Computed values

Task: estimate the a collision-limit estimate on PBE0-D3(BJ) result for the gas-phase reaction MoCp(allyl)(CO)2 → Mo(allyl)(CO)2 + Cp (remark: not checked against measurements; a ground state's spin is unsure).
Answer: log10 of an upper bound on the high-pressure rate constant in s⁻¹ (200 °C) -29.8, log10 of an upper bound on the high-pressure rate constant in s⁻¹ (300 °C) -20.9 and log10 of an upper bound on the high-pressure rate constant in s⁻¹ (400 °C) -14.6

Task: estimate the a collision-limit estimate on PBE0-D3(BJ) result for the gas-phase reaction Ti(OMe)4(NMe3) → Ti(OMe)4 + NMe3 (remark: not checked against measurements; at the collision or kT/h limit).
Answer: log10 of an upper bound on the high-pressure rate constant in s⁻¹ (200 °C) 13.0 and log10 of an upper bound on the high-pressure rate constant in s⁻¹ (300 °C) 13.1

Task: estimate the a collision-limit estimate on ωB97M(2)//PBE0-D3(BJ) result for the gas-phase reaction Al(mmp)3 → Al(mmp)2 + mmp (mmp: 1-methoxy-2-methyl-2-propoxo) (remark: not checked against measurements).
Answer: log10 of an upper bound on the high-pressure rate constant in s⁻¹ (200 °C) -36.5, log10 of an upper bound on the high-pressure rate constant in s⁻¹ (300 °C) -26.4 and log10 of an upper bound on the high-pressure rate constant in s⁻¹ (400 °C) -19.3

Task: estimate the a collision-limit estimate on ωB97M(2)//PBE0-D3(BJ) result for the gas-phase reaction SiHMe(OEt)2 → SiHMe(OEt) + OEt (remark: not checked against measurements).
Answer: log10 of an upper bound on the high-pressure rate constant in s⁻¹ (200 °C) -34.9, log10 of an upper bound on the high-pressure rate constant in s⁻¹ (300 °C) -25.2 and log10 of an upper bound on the high-pressure rate constant in s⁻¹ (400 °C) -18.4

Task: estimate the a collision-limit estimate on r²SCAN-D4//PBE0-D3(BJ) result for the gas-phase reaction WF3(OH)3 → WF2(OH)3 + F (remark: not checked against measurements).
Answer: log10 of an upper bound on the high-pressure rate constant in s⁻¹ (200 °C) -36.0, log10 of an upper bound on the high-pressure rate constant in s⁻¹ (300 °C) -26.6 and log10 of an upper bound on the high-pressure rate constant in s⁻¹ (400 °C) -20.1

Q: What does a collision-limit estimate on r²SCAN-D4//PBE0-D3(BJ) give for the gas-phase reaction MoCl5(NEt2) → MoCl5 + NEt2 (remark: not checked against measurements; the program warned about an electronic state)?
A: The log10 of an upper bound on the high-pressure rate constant in s⁻¹ (200 °C) is 4.0, the log10 of an upper bound on the high-pressure rate constant in s⁻¹ (300 °C) is 6.7 and the log10 of an upper bound on the high-pressure rate constant in s⁻¹ (400 °C) is 8.7.

Task: estimate the a collision-limit estimate on PBE0-D3(BJ) result for the gas-phase reaction ZrCl2(NMe2)2 → ZrCl(NMe2)2 + Cl (remark: not checked against measurements).
Answer: log10 of an upper bound on the high-pressure rate constant in s⁻¹ (200 °C) -38.6, log10 of an upper bound on the high-pressure rate constant in s⁻¹ (300 °C) -29.0 and log10 of an upper bound on the high-pressure rate constant in s⁻¹ (400 °C) -22.2

Q: What does a collision-limit estimate on ωB97M(2)//PBE0-D3(BJ) give for the gas-phase reaction Sb(nPr)Cl2 → SbCl2 + nPr (remark: not checked against measurements)?
A: The log10 of an upper bound on the high-pressure rate constant in s⁻¹ (200 °C) is -7.4, the log10 of an upper bound on the high-pressure rate constant in s⁻¹ (300 °C) is -2.7 and the log10 of an upper bound on the high-pressure rate constant in s⁻¹ (400 °C) is 0.7.

Q: What does a collision-limit estimate on PBE0-D3(BJ) give for the gas-phase reaction ReMe(CO)5 → Re(CO)5 + Me (remark: not checked against measurements)?
A: The log10 of an upper bound on the high-pressure rate constant in s⁻¹ (200 °C) is -6.1, the log10 of an upper bound on the high-pressure rate constant in s⁻¹ (300 °C) is -1.8 and the log10 of an upper bound on the high-pressure rate constant in s⁻¹ (400 °C) is 1.2.

Q: What does a collision-limit estimate on PBE0-D3(BJ) give for the gas-phase reaction CuCl(N2) → CuCl + N2 (remark: not checked against measurements)?
A: The log10 of an upper bound on the high-pressure rate constant in s⁻¹ (200 °C) is 5.2, the log10 of an upper bound on the high-pressure rate constant in s⁻¹ (300 °C) is 7.3 and the log10 of an upper bound on the high-pressure rate constant in s⁻¹ (400 °C) is 8.7.

Task: estimate the a collision-limit estimate on r²SCAN-D4//PBE0-D3(BJ) result for the gas-phase reaction ReMe(CO)5 → ReMe(CO)4 + CO (remark: not checked against measurements).
Answer: log10 of an upper bound on the high-pressure rate constant in s⁻¹ (200 °C) 0.4, log10 of an upper bound on the high-pressure rate constant in s⁻¹ (300 °C) 3.6 and log10 of an upper bound on the high-pressure rate constant in s⁻¹ (400 °C) 5.9

Q: What does a collision-limit estimate on CCSD(T)//PBE0-D3(BJ) give for the gas-phase reaction Cr(CO)5(CNMe) → Cr(CO)5 + CNMe (CNMe: methyl isocyanide) (remark: not checked against measurements; the program warned about an electronic state)?
A: The log10 of an upper bound on the high-pressure rate constant in s⁻¹ (200 °C) is -3.3, the log10 of an upper bound on the high-pressure rate constant in s⁻¹ (300 °C) is 0.5 and the log10 of an upper bound on the high-pressure rate constant in s⁻¹ (400 °C) is 3.2.

Task: estimate the a collision-limit estimate on PBE0-D3(BJ) result for the gas-phase reaction P(NHMe)3 → P(NHMe)2 + NHMe (remark: not checked against measurements).
Answer: log10 of an upper bound on the high-pressure rate constant in s⁻¹ (200 °C) -14.0, log10 of an upper bound on the high-pressure rate constant in s⁻¹ (300 °C) -8.2 and log10 of an upper bound on the high-pressure rate constant in s⁻¹ (400 °C) -4.0

Q: What does a collision-limit estimate on PBE0-D3(BJ) give for the gas-phase reaction Se(OH) → Se + OH (remark: not checked against measurements)?
A: The log10 of an upper bound on the high-pressure rate constant in s⁻¹ (200 °C) is -14.6, the log10 of an upper bound on the high-pressure rate constant in s⁻¹ (300 °C) is -9.3 and the log10 of an upper bound on the high-pressure rate constant in s⁻¹ (400 °C) is -5.6.

Q: What does a collision-limit estimate on ωB97M-V//PBE0-D3(BJ) give for the gas-phase reaction Ti(NMe2)3(dmp) → Ti(NMe2)3 + dmp (dmp: 3-dimethylaminopropyl) (remark: not checked against measurements; unsure, as CCSD(T) disagrees)?
A: The log10 of an upper bound on the high-pressure rate constant in s⁻¹ (200 °C) is -7.3, the log10 of an upper bound on the high-pressure rate constant in s⁻¹ (300 °C) is -2.2 and the log10 of an upper bound on the high-pressure rate constant in s⁻¹ (400 °C) is 1.3.

Q: What does a collision-limit estimate on CCSD(T)//PBE0-D3(BJ) give for the gas-phase reaction Lu(NH2)3 → Lu(NH2)2 + NH2 (remark: not checked against measurements)?
A: The log10 of an upper bound on the high-pressure rate constant in s⁻¹ (200 °C) is -25.4, the log10 of an upper bound on the high-pressure rate constant in s⁻¹ (300 °C) is -17.8 and the log10 of an upper bound on the high-pressure rate constant in s⁻¹ (400 °C) is -12.4.